Computed values

a free-standing (001) film of 6 cation layers cut from tetragonal (P42/nmc) ZrO2, indexed on a 3.6 × 3.6 × 5.2 Å cell, with 2 × (O replaced by 2 F) on each face per 26 Å² cell | r²SCAN+rVV10 (remark: not checked against measurements; the bare film is only metastable; it may have no barrier to the lower form; only metastable) | ΔE per O → 2 F exchange vs. the bare slab (HF in, H2O out, negative if favorable) -2.036 eV | IP − IP_bare (each from the bulk valence band edge and averaged over both faces) 0.59 eV